Computed values

1. Mg2Al2O5 in P6_3/mmc: RS-DDH theoretical band-gap energy 6.7 eV